{"compound": "C18H12CoN2S2", "space_group": "P21/c, No. 14", "method": "r2SCAN+rVV10 shifted to the HSE06 gap", "calculated onset above band gap [eV]": 0.16, "onset of direct absorption at 10 per μm [eV]": 2.47, "direct absorption at 589 nm [per μm]": 0.61, "efficiency of an ideal solar cell 0.5 μm thick by direct absorption [%]": 18.8}
{"compound": "Rb2TlRuCl6", "space_group": "I4/m, No. 87", "method": "r2SCAN+rVV10 shifted to the HSE06 gap", "calculated onset above band gap [eV]": 1.07, "onset of direct absorption at 10 per μm [eV]": 3.13, "direct absorption at 589 nm [per μm]": 0.00, "efficiency of an ideal solar cell 0.5 μm thick by direct absorption [%]": 6.6}
{"compound": "U2NpN6", "space_group": "C2/m, No. 12", "method": "r2SCAN shifted to the HSE06 gap", "calculated onset above band gap [eV]": 0.64, "onset of direct absorption at 10 per μm [eV]": 1.83, "direct absorption at 589 nm [per μm]": 14, "efficiency of an ideal solar cell 0.5 μm thick by direct absorption [%]": 18.0}
{"compound": "Na2GaTiCl6", "space_group": "P1, No. 1", "method": "r2SCAN+U+rVV10 shifted to the HSE06 gap", "calculated onset above band gap [eV]": 0.22, "onset of direct absorption at 10 per μm [eV]": 3.89, "direct absorption at 589 nm [per μm]": 0.00, "efficiency of an ideal solar cell 0.5 μm thick by direct absorption [%]": 7.8}
{"compound": "LuCo(CO3)2", "space_group": "R-3, No. 148", "method": "r2SCAN+U shifted to the HSE06 gap", "calculated onset above band gap [eV]": 0.49, "onset of direct absorption at 10 per μm [eV]": 4.03, "direct absorption at 589 nm [per μm]": 0.00, "efficiency of an ideal solar cell 0.5 μm thick by direct absorption [%]": 8.7}
{"compound": "Gd2Te3", "space_group": "Pnma, No. 62", "method": "r2SCAN+rVV10 shifted to the HSE06 gap", "calculated onset above band gap [eV]": 0.62, "onset of direct absorption at 10 per μm [eV]": 1.80, "direct absorption at 589 nm [per μm]": 17, "efficiency of an ideal solar cell 0.5 μm thick by direct absorption [%]": 9.1}
{"compound": "Ba3GaAs3", "space_group": "Pnma, No. 62", "method": "r2SCAN+rVV10 shifted to the HSE06 gap", "calculated onset above band gap [eV]": 0.13, "onset of direct absorption at 10 per μm [eV]": 2.00, "direct absorption at 589 nm [per μm]": 13, "efficiency of an ideal solar cell 0.5 μm thick by direct absorption [%]": 29.2}
{"compound": "BiCdO2At", "space_group": "P21/m, No. 11", "method": "r2SCAN+rVV10 shifted to the HSE06 gap", "calculated onset above band gap [eV]": 0.40, "onset of direct absorption at 10 per μm [eV]": 3.74, "direct absorption at 589 nm [per μm]": 0.00, "efficiency of an ideal solar cell 0.5 μm thick by direct absorption [%]": 6.5}
{"compound": "FeZr6Br14", "space_group": "Cmce, No. 64", "method": "r2SCAN+rVV10 shifted to the HSE06 gap", "calculated onset above band gap [eV]": 0.10, "onset of direct absorption at 10 per μm [eV]": 2.38, "direct absorption at 589 nm [per μm]": 0.00, "efficiency of an ideal solar cell 0.5 μm thick by direct absorption [%]": 17.2}
{"compound": "β-Se2Br2", "method": "r2SCAN+rVV10 shifted to the HSE06 gap", "calculated onset above band gap [eV]": 0.27, "onset of direct absorption at 10 per μm [eV]": 2.89, "direct absorption at 589 nm [per μm]": 0.00, "efficiency of an ideal solar cell 0.5 μm thick by direct absorption [%]": 6.6}
{"compound": "Rb2MnHf2Se6", "space_group": "C2/m", "method": "r2SCAN+rVV10 shifted to the HSE06 gap", "calculated onset above band gap [eV]": 0.19, "onset of direct absorption at 10 per μm [eV]": 2.58, "direct absorption at 589 nm [per μm]": 0.041, "efficiency of an ideal solar cell 0.5 μm thick by direct absorption [%]": 16.4}
{"compound": "Au(AsF6)F", "space_group": "Imma, No. 74", "method": "r2SCAN shifted to the HSE06 gap", "calculated onset above band gap [eV]": 0.10, "onset of direct absorption at 10 per μm [eV]": 2.75, "direct absorption at 589 nm [per μm]": 0.00, "efficiency of an ideal solar cell 0.5 μm thick by direct absorption [%]": 5.1}